Computed values

DFT (LDA) predicts that TiHfCl8 (space group P2, monoclinic) (remark: doubtful) has an electron effective mass of 4.43 electron masses.
DFT (PBE) predicts that Al4As3Sb (space group Cm) has an electron effective mass of 0.12 electron masses.
rSCAN gives lanthanum scandium oxide (space group P3m1, trigonal) an electron effective mass of 1.03 electron masses.
DFT (PBEsol) gives PtCs2C2 (space group P-3m1, trigonal) (+4.5% axial strain along [0001] at fixed cross-section) an electron effective mass of 0.42 electron masses.